Calculated properties

1L-PtS2 on polar 1L-CuInP2S6, √3×√3 on 1×1 cells, rotated by 30°, the polar layer strained to fit
functional: r2SCAN+rVV10
remark: not checked against measurements
in-plane biaxial strain of the CuInP2S6 layer: 0.38 %
magnitude of the electrostatic potential step across a lone CuInP2S6 layer on this lattice: 0.486 V
in-plane biaxial strain of the PtS2 layer: 0.00 %

1L-WS2 on polar 1L-CuInP2S6, 2×2 on 1×1 cells, the polar layer strained to fit
functional: r2SCAN+rVV10
remark: not checked against measurements
in-plane biaxial strain of the CuInP2S6 layer: 4.27 %
magnitude of the electrostatic potential step across a lone CuInP2S6 layer on this lattice: 0.505 V
in-plane biaxial strain of the WS2 layer: 0.00 %

monolayer GaSe-type AlS on a polar monolayer of CuInP2S6, √3×√3 on 1×1 cells, rotated by 30°, the polar layer strained to fit
functional: r2SCAN+rVV10
remark: not checked against measurements
in-plane biaxial strain of the CuInP2S6 layer: 1.22 %
magnitude of the electrostatic potential step across a lone CuInP2S6 layer on this lattice: 0.491 V
biaxial strain of the GaSe-type AlS layer: 0.00 %